Computed values

Calculations on BeZnSTe (R3m, #160) (+1.6% uniaxial strain along [0001], other dimensions held) with mBEEF yield an energy relative to the unstrained structure of 2.789 meV atom⁻¹ and a uniaxial stress (+ tensile, − compressive) of 2.463 GPa. With r2SCAN, we obtain for ZnS (P3m1, #156) (-2% biaxial strain in the (11-20) plane) an energy relative to the unstrained structure of 7.034 meV atom⁻¹ and an average in-plane stress (σxx + σyy)/2 (tensile > 0) of -2.888 GPa. With MACE-MPA-0 (machine-learned potential), we obtain for ordered MgSiP0.5Sb0.5As (C2, #5) (+3% biaxial strain in the (001) plane) an energy relative to the unstrained structure of 13.04 meV atom⁻¹ and an average in-plane stress (σxx + σyy)/2 (tensile > 0) of 2.760 GPa. With r2SCAN, we obtain for GaBAs2 (P3m1, #156) (-1.2% biaxial strain in the (0001) plane) an energy relative to the unstrained structure of 3.766 meV atom⁻¹ and an average in-plane stress (σxx + σyy)/2 (tensile > 0) of -2.849 GPa. Calculations on rock-salt ScN (+4.5% uniaxial strain along [111]) with PET-MAD-S 1.6 (machine-learned potential) yield an energy relative to the unstrained structure of 27.95 meV atom⁻¹ and a uniaxial stress (+ tensile, − compressive) of 17.63 GPa. Calculations on orthorhombic perovskite LaInO3 (-0.75% uniaxial strain along [100]) with PBEsol yield an energy relative to the unstrained structure of 0.367 meV atom⁻¹ and a uniaxial stress (+ tensile, − compressive) of -1.123 GPa. Calculations on Ti3Sn (Pm-3m, #221) (-1.6% biaxial strain in the (001) plane) with PET-OMat-S (machine-learned potential) yield an energy relative to the unstrained structure of 0.822 meV atom⁻¹ and an average in-plane stress (σxx + σyy)/2 (tensile > 0) of -0.739 GPa. Calculations on Cd3Zn3S2Te4 (Cm, #8) (+1% biaxial strain in the (001) plane) with Stillinger-Weber (force field) yield an energy relative to the unstrained structure of 1.884 meV atom⁻¹ and an average in-plane stress (σxx + σyy)/2 (tensile > 0) of 1.079 GPa.